Calculated properties

Formula, Space group, Case, Theory, Workfunction [eV]
(301)-oriented Ca₈Sb₅Te surface, "I4̄, No. 82", "top layer Ca, then Sb", r2SCAN+rVV10, 3.6
(100)-oriented B₂Ir₅Mg₂Ni surface, "P4/mbm, No. 127", "top layer B, then Ir", DFT (r2SCAN), 5.2
(101̄1)-oriented AuPd₂Sr₆ surface, "P3̄1m, No. 162", "top layer Sr, then Sr and Pd", DFT (r2SCAN), 2.5
(101̄0)-oriented MgYZn surface, "P6̄2m, No. 189", "top layer Zn, then Y", DFT (r2SCAN), 3.7
(001)-oriented Al₆Co₅Mn surface, "Cmmm, No. 65", "top layer half a layer of MnCo₂, then 3 Al", DFT (r2SCAN), 4.1
(001)-oriented CuGa₂PtSr surface, "P4/nmm, No. 129", "top layer Sr, then Pt", DFT (r2SCAN), 2.1
(011)-oriented AlMg₄Sc₃ surface, "Immm, No. 71", "top layer half a layer of Sc, then Mg, Mg, Sc and Al", DFT (r2SCAN), 3.5
Hf4C3N, R-3m, "(01-18) surface, ending in Hf4C3N over Hf4C3N", DFT (r2SCAN), 3.2